Computed values

According to r2SCAN meta-GGA, CuAu5Bi in P4/mmm has an average Bader volume of Cu of 11.4 Å^3, an average Bader volume of Au of 19.8 Å^3 and an average Bader volume of Bi of 26.5 Å^3. According to r2SCAN meta-GGA, orthorhombic ScZr₂Cu in Immm has an average Bader volume of Sc of 13.2 Å^3, an average Bader volume of Zr of 22.8 Å^3 and an average Bader volume of Cu of 23.3 Å^3. According to r2SCAN+U, triclinic MgV₈(PO₄)₁₂ in P1 has an average Bader volume of Mg of 4.9 Å^3, an average Bader volume of V of 6.6 Å^3, an average Bader volume of P of 2.8 Å^3 and an average Bader volume of O of 15.3 Å^3. According to r2SCAN meta-GGA, CaRh3GeSi in P-6m2 has an average Bader volume of Ca of 13.6 Å^3, an average Bader volume of Rh of 19.8 Å^3, an average Bader volume of Ge of 14.4 Å^3 and an average Bader volume of Si of 12.2 Å^3. According to r2SCAN+U, reppiaite (Mn₅V₂O₈(OH)₄) has an average Bader volume of Mn of 9.8 Å^3, an average Bader volume of V of 7.6 Å^3, an average Bader volume of O of 14.3 Å^3 and an average Bader volume of H of 2.0 Å^3. According to r2SCAN meta-GGA, tetragonal Sc₂Pt₄AlSi₃ in P4̄m2 has an average Bader volume of Sc of 11.4 Å^3, an average Bader volume of Pt of 24.8 Å^3, an average Bader volume of Al of 5.4 Å^3 and an average Bader volume of Si of 12.1 Å^3. According to r2SCAN+rVV10, PdZrTe2 in P3m1 has an average Bader volume of Pd of 20.2 Å^3, an average Bader volume of Zr of 15.0 Å^3 and an average Bader volume of Te of 38.4 Å^3. According to r2SCAN+rVV10, orthorhombic ordered Rb₀.₅Li₀.₅Cl in Cmcm has an average Bader volume of Rb of 27.3 Å^3, an average Bader volume of Li of 3.6 Å^3 and an average Bader volume of Cl of 36.6 Å^3. At the r2SCAN meta-GGA level, monoclinic LaPdZn₁₁ in C2/m shows an average Bader volume of La of 21.8 Å^3, an average Bader volume of Pd of 18.4 Å^3 and an average Bader volume of Zn of 15.1 Å^3. According to r2SCAN meta-GGA, Sr2IrIn3 in P63/mmc has an average Bader volume of Sr of 19.9 Å^3, an average Bader volume of Ir of 30.6 Å^3 and an average Bader volume of In of 26.8 Å^3. At the r2SCAN+rVV10 level, rhombohedral TlIrCl₆ in R3̄m shows an average Bader volume of Tl of 21.8 Å^3, an average Bader volume of Ir of 14.5 Å^3 and an average Bader volume of Cl of 30.7 Å^3. According to r2SCAN meta-GGA, tetragonal CaPdAs in I4₁md has an average Bader volume of Ca of 13.9 Å^3, an average Bader volume of Pd of 24.3 Å^3 and an average Bader volume of As of 25.9 Å^3. According to r2SCAN meta-GGA, rhombohedral MoCrFe in R3̄m has an average Bader volume of Mo of 15.6 Å^3, an average Bader volume of Cr of 11.2 Å^3 and an average Bader volume of Fe of 11.8 Å^3. According to r2SCAN meta-GGA, tetragonal La₁₄YZr in P4/mmm has an average Bader volume of La of 35.7 Å^3, an average Bader volume of Y of 32.1 Å^3 and an average Bader volume of Zr of 38.3 Å^3. At the r2SCAN meta-GGA level, LaGa2Al6 in P4/mmm shows an average Bader volume of La of 22.6 Å^3, an average Bader volume of Ga of 24.9 Å^3 and an average Bader volume of Al of 15.6 Å^3. At the r2SCAN meta-GGA level, Sr8MgIn2 in Immm shows an average Bader volume of Sr of 29.6 Å^3, an average Bader volume of Mg of 73.6 Å^3 and an average Bader volume of In of 75.0 Å^3. At the r2SCAN+rVV10 level, orthorhombic NaAuNpSe₃ in Cmcm shows an average Bader volume of Na of 10.4 Å^3, an average Bader volume of Au of 23.4 Å^3, an average Bader volume of Np of 19.7 Å^3 and an average Bader volume of Se of 31.3 Å^3. According to r2SCAN+rVV10, orthorhombic Ba₂MgSnTe₅ in Cmc2₁ has an average Bader volume of Ba of 28.5 Å^3, an average Bader volume of Mg of 7.7 Å^3, an average Bader volume of Sn of 25.4 Å^3 and an average Bader volume of Te of 46.6 Å^3. According to r2SCAN+U, Ce3CmZr4O14 in R-3m has an average Bader volume of Ce of 17.6 Å^3, a Bader basin volume averaged over Cm sites of 17.3 Å^3, an average Bader volume of Zr of 10.1 Å^3 and an average Bader volume of O of 14.2 Å^3. According to r2SCAN+rVV10, Zn(IO3)(OH) in Cc has an average Bader volume of Zn of 10.2 Å^3, an average Bader volume of H of 2.7 Å^3, an average Bader volume of I of 17.5 Å^3 and an average Bader volume of O of 16.3 Å^3. According to r2SCAN meta-GGA, tetragonal rubidium (Rb) in I4₁/amd has an average Bader volume of Rb of 97.5 Å^3. According to r2SCAN+U+rVV10, monoclinic KCoBr₂F in P2₁/m has an average Bader volume of K of 20.6 Å^3, an average Bader volume of Co of 11.3 Å^3, an average Bader volume of Br of 34.2 Å^3 and an average Bader volume of F of 15.9 Å^3. According to r2SCAN meta-GGA, Cu6Si in R-3m has an average Bader volume of Cu of 11.3 Å^3 and an average Bader volume of Si of 13.2 Å^3. At the r2SCAN+rVV10 level, monoclinic antimony monohydride (SbH) in C2/m shows an average Bader volume of Sb of 39.5 Å^3 and an average Bader volume of H of 10.3 Å^3. According to r2SCAN meta-GGA, tetragonal Ba₂AuGa₃Al₄ in P4̄m2 has an average Bader volume of Ba of 26.0 Å^3, an average Bader volume of Au of 31.4 Å^3, an average Bader volume of Ga of 27.7 Å^3 and an average Bader volume of Al of 15.1 Å^3. At the r2SCAN meta-GGA level, YSc2Au2 in P4/mbm shows an average Bader volume of Y of 21.0 Å^3, an average Bader volume of Sc of 12.5 Å^3 and an average Bader volume of Au of 32.4 Å^3. According to r2SCAN meta-GGA, monoclinic La₅B₂N₆ in C2/m has an average Bader volume of La of 19.6 Å^3, an average Bader volume of B of 5.5 Å^3 and an average Bader volume of N of 15.5 Å^3. According to r2SCAN meta-GGA, TaMn4Ru in F-43m has an average Bader volume of Ta of 14.7 Å^3, an average Bader volume of Mn of 11.8 Å^3 and an average Bader volume of Ru of 18.2 Å^3. According to r2SCAN meta-GGA, ZnSeF in C2 has an average Bader volume of Zn of 13.4 Å^3, an average Bader volume of Se of 32.4 Å^3 and an average Bader volume of F of 17.0 Å^3. According to r2SCAN meta-GGA, Sr2BiScO6 in R-3 has an average Bader volume of Sr of 16.6 Å^3, an average Bader volume of Bi of 11.9 Å^3, an average Bader volume of Sc of 8.2 Å^3 and an average Bader volume of O of 14.2 Å^3. According to r2SCAN meta-GGA, orthorhombic LiCaHg in Cmcm has an average Bader volume of Li of 4.1 Å^3, an average Bader volume of Ca of 16.9 Å^3 and an average Bader volume of Hg of 53.0 Å^3. At the r2SCAN meta-GGA level, monoclinic SrCdB₂O₅ in C2/c shows an average Bader volume of Sr of 16.3 Å^3, an average Bader volume of Cd of 14.3 Å^3, an average Bader volume of B of 1.6 Å^3 and an average Bader volume of O of 14.6 Å^3.